First-principles data

r²SCAN predicts that CsRb₃Zn₂O₃(O₂) in Cm, no. 8 has a net spin moment of 0.00 μB per atom.
r²SCAN predicts that TlHf₅N₄ in R-3m, no. 166 has a net spin moment of 0.00 μB per atom.
r²SCAN predicts that RuAl₃ in P4₂/mnm, no. 136 has a net spin moment of 0.00 μB per atom.
r²SCAN predicts that ordered CrAs₀.₅P₀.₅ in Pmma, no. 51 has a net spin moment of 0.00 μB per atom.
r2SCAN+rVV10 gives Hf₂Ga in I4/mcm, no. 140 a net spin moment of 0.00 μB per atom.
r²SCAN gives AcThB₂C₂ in C2/m, no. 12 a net spin moment of 0.00 μB per atom.
GGA-PBE predicts that KBaPt in Cmcm, no. 63 has a net spin moment of 0.00 μB per atom.
r2SCAN+D4 gives ThCO in C2/m, no. 12 a net spin moment of 0.00 μB per atom.